Computed values

Within r2SCAN+rVV10, the etch step (*O)2SiF(OH) + HF(g) + HF(g) → (*O)2SiF2 + HF(g) + H2O(g) (HF replacing OH, with a second HF as the proton's relay) on amorphous SiO2 (4.1 OH/nm²) (initial first coordination shell of one Si: F at 1.59 Å and O at 1.59, 1.61, 1.63 Å, in-plane cell area 1.45 nm²) (remark: not checked against measurements; one patch of a glass that a learned potential made; one site of one small amorphous model; the reference surface relaxed to a lower form; the surface is metastable, as it has a lower form) is found to have a co-adsorption energy of both molecules before reaction (negative if bound) of -1.19 eV, a reaction energy (from the separated reactants to the separated products) of -0.26 eV, a reaction energy (from the separated reactants to the adsorbed products, before desorption) of -1.33 eV and a desorption energy of both gaseous products of 1.06 eV. The etch step (*Si)SiCl3 + HF(g) + H2O(g) → *SiH + H2O(g) + SiCl3F(g) (HF breaking the last Si-Si back bond, with H2O as the proton's relay) on Si(111), with one H on each top Si atom (1.15 nm² cell) was studied in HSE06-D3(BJ)//r2SCAN+rVV10 (remark: not checked against measurements), where its co-adsorption energy of both molecules before reaction (negative if bound) equals -0.74 eV, its reaction energy (from the separated reactants to the separated products) equals -0.62 eV, its reaction energy (from the separated reactants to the adsorbed products, before desorption) equals -1.11 eV and its desorption energy of both gaseous products equals 0.49 eV. The etch step (*Ge)2(*SiH)Ge(OH) + H2O(g) + H2O(g) → (*Ge)2Ge(OH)2 + *SiH2 + H2O(g) (H2O breaking the Ge-Si dimer bond, with a second H2O as the proton's relay) on Si0.5Ge0.5(100)-(2×1), with one H on each dimer atom (1.22 nm² cell) was studied in RPBE//r2SCAN+rVV10 (remark: not checked against measurements; one random arrangement of the alloy), where its co-adsorption energy of both molecules before reaction (negative if bound) equals -0.31 eV, its reaction energy (from the separated reactants to the separated products) equals 0.22 eV, its reaction energy (from the separated reactants to the adsorbed products, before desorption) equals 0.30 eV and its desorption energy of the gaseous product equals -0.07 eV.